rutile SnO2 (P42/mnm), Cr on Sn's site, charge +2, spin 1, about C2v symmetry, nucleus: Cr with 6 O at 1.67 to 2.26 Å, part of the defect and with the most spin by PBEsol on HSE06 geometries => spin density integrated over the atom's Voronoi cell 1.015 electrons
aminated monoclinic HfO2(001), with 3.8 bridging NH2 and 3.8 bridging OH per nm², F atom (bonded to Si; one of 2 alike) of intact adsorbed SiF4, coverage 0.95 per nm² by r2SCAN+rVV10 (remark: the surface is metastable, as it has a lower form) => bond distance R(F–Si) 1.64 angstrom, z coordinate relative to the highest non-hydrogen atom of the slab without adsorbate 1.4 angstrom
wurtzite aluminium nitride, Si–Zr complex (Si_{Al}–Zr_{Al}), charge +1, spin 1/2, about C1 symmetry, nucleus: Al with 4 N at 1.86 to 1.89 Å, 3.14 Å from the atom with the most spin by HSE06 => e²qQ/h of ²⁷Al -2.08 MHz, EFG asymmetry (V_xx − V_yy)/V_zz 0.51, spin density integrated over the atom's Voronoi cell 0.011 electrons, local s-channel spin population (PAW-sphere projection) 0.002 electrons, site-projected net spin of p character (PAW sphere) 0.003 electrons
amorphous phase of In-Ga-Zn-O with 5:1:3 cation stoichiometry, In atom (bonded to 5 O; to 6 O without the defect; 2.05 Å from the defect) at an O vacancy (charge 0; the missing O was bonded to 2 In and 2 Zn; nearest metals Zn at 1.5 Å, In at 1.9 Å, In at 2.0 Å, Zn at 2.9 Å and Zn at 3.5 Å) by HSE06 on r2SCAN geometries (remark: such values missed their lab check, which had only other elements; a learned potential made the glass; the structure isn't a minimum in HSE06) => C_Q(¹¹⁵In) -166 MHz
amorphous Ga₂O₃, Ga atom (neighbours O at 1.84, 1.85, 1.89 and 1.91 Å; nearest metal Ga at 3.01 Å; 4.41 Å from the defect) at an O vacancy with one H 2.5 Å away (charge 0; as H on metal; the missing O was bonded to 3 Ga; the metals nearest to the vacant site are Ga at 1.8 Å, Ga at 1.8 Å, Ga at 2.5 Å, Ga at 3.1 Å and Ga at 3.4 Å) by HSE06 on r2SCAN geometries (remark: a learned potential made the glass; this form is never the stable one in HSE06) => l = 0 component of the spin population in the atom's PAW augmentation sphere 0.005 electrons, spin-up minus spin-down p occupancy of the atom's PAW sphere 0.005 electrons, d spin density integrated over the atom's PAW sphere 0.001 electrons
fluorinated (111)-oriented bixbyite Y₂O₃ surface with 3.1 μ-F per nm², surface Y atom (bonded to 5 O, and to F of the adsorbate; 1.5 Å below the adsorbate-free surface's top heavy atom) beside reacted hexafluoroacetylacetone (enol) (split into C5HF6O2 (on Y) and H (on O)), surface coverage 0.52 nm⁻² by PBEsol ΔSCF on r2SCAN+rVV10 geometries (remark: its lab check passed, but had no case like this; its calibration, in a metal, may not carry over; other products may be lower; less sure for a transition metal in a compound) => Y 3d5/2 BE (vs. E_vac of the adsorbate-free surface, one-point calibration to experiment) 161.23 eV
amorphous Si3N4 with 4.3 NH2 and 4.3 NH per nm², band of the symmetric N-C stretch of CH3 bonded to N (the lower in wavenumber of 2 such; one mode per cell) at the reacting site after the step N-H* + Hf(NMe2)4 → N-Hf(NMe2)3* + HNMe2, 1.2 nm² cell by rev-vdW-DF2 (remark: not checked against measurements; one small patch, and a learned potential made the glass; the product may have lower forms) => infrared intensity I_⊥ (per cell, field perpendicular to the surface plane) 1.9 km/mol
4H-carborundum (P6₃mc), Al–Cl complex (Al_{Si}–Cl_{C}), 4H polytype, charge -1, spin 1/2, on the hexagonal site of C and the quasi-cubic site of Si, about C1 symmetry, nucleus: Cl with 2 Si at 2.17 to 2.47 Å and 1 Al at 2.25 Å, part of the defect, 2.47 Å from the atom with the most spin by r2SCAN on HSE06 geometries (remark: the isotropic part lacks core polarization; in a test radical the isotropic part was over 25% off the all-electron value) => ³⁵Cl isotropic HFCC 38.4 MHz, b(³⁵Cl) (with A∥ = a + 2b) 2.14 MHz
the sublimation 1/2 Ce2(OtBu)8(s) → CeC16H36O4(g), molecular crystal, space group P21/c, 2 formula units per primitive cell by r2SCAN-D4//rev-vdW-DF2 (remark: the same calculation in rev-vdW-DF2 missed its lab check on differences between like compounds) => static energy of sublimation ΔE_sub, phonons and molecular vibrations excluded 147.9 kJ mol⁻¹, Δ_subH at 298 K 142.0 kJ mol⁻¹
one Br atom on a free-standing trigonal prismatic (1H) MoS₂ monolayer with one top-plane S atom removed by HSE06-D3(BJ) on r2SCAN+rVV10 geometries (remark: r2SCAN+rVV10 missed the one such barrier measured; bonds of the sheet break open; partly strain, at r2SCAN+rVV10's lattice constant) => TS energy for crossing the sheet (free-atom reference) 5.00 eV, energy of the penetration transition state referenced to ½ Br₂ 6.15 eV, E_TS for crossing the sheet vs an adatom on the pristine sheet 5.74 eV
gaseous Ge(SH), name: (sulfanyl)germanium by binary-encounter-Bethe (BEB) theory on G0W0 levels//ωB97X-D3(BJ) (remark: not checked against measurements) => Maxwellian-averaged ionization rate coefficient at an electron temperature of 2 eV 8.1e-16 m³/s, Maxwellian-averaged ionization rate coefficient at an electron temperature of 3 eV 4.5e-15 m³/s, Maxwellian-averaged ionization rate coefficient at an electron temperature of 5 eV 2.1e-14 m³/s, Maxwellian-averaged ionization rate coefficient at an electron temperature of 10 eV 8.4e-14 m³/s
amorphous Ga-Zn oxide (Ga:Zn = 1:5), Ga atom (neighbours O at 1.76, 1.78 and 1.80 Å; nearest metal Zn at 3.00 Å; 2.09 Å from the defect) at an O vacancy (charge +2; the missing O was bonded to 2 Ga and 1 Zn; nearest metals Ga at 2.1 Å, Zn at 2.6 Å, Zn at 3.0 Å, Ga at 3.3 Å and Zn at 3.4 Å) by LAK on r2SCAN geometries (remark: such values missed their lab check; a learned potential made the glass) => ⁷¹Ga quadrupolar coupling constant C_Q 64.8 MHz, electric-field-gradient (EFG) asymmetry η 0.27